CuPd₂WTe₄ in P4̄2m, tetragonal by r2SCAN+rVV10 → mass density 7.60 g/cc, formation energy with respect to competing phases 112 meV atom⁻¹, energy of cohesion 4.08 eV per atom, total density of states (TDOS) at EF 0.68 per eV per atom
BaNi₇Co₂O₁₈ in C2/m, monoclinic by r2SCAN+U+rVV10 → net magnetic moment μ 0.00 μB/atom
Fe₃Ni₂Al₅ in R3̄m, rhombohedral by DFT (r2SCAN) → maximum local moment m_max 1.62 μ_B, Js 0.00 T, absolute value of the spin polarization at EF 0.00 %, FM stabilisation energy against the most favourable competing order -97 meV per magnetic atom
gallium sesquisulfide in Imm2, orthorhombic by an optimally tuned hybrid with spin-orbit coupling → calculated band gap 3.15 eV [observed: Ga2S3 (Cc): band gap 3.2 eV]
Mg₈Al₁₆O₃₁ in R3m, rhombohedral by hybrid DFT (HSE06) → calculated band gap 3.28 eV
spinel Y₂CdS₄ (210) in Fd3̄m, cubic by DFT (r2SCAN) → surface energy σ 0.81 J m-2
lithium dichromate in P1̄, triclinic by r2SCAN+rVV10 → modulus of rigidity 22 GPa, Young's modulus (Y) 56 GPa
Hf2N2Te in Immm by HSEsol → volume 18.7 Å3/atom